{"compound": "Nb2CSe2", "space_group": "P-3m1", "system": "sheet, 1 layer", "method": "DFT (r2SCAN)", "remark": "doubtful: it includes the strain energy of another functional's geometry", "E_form [eV per atom]": -0.9}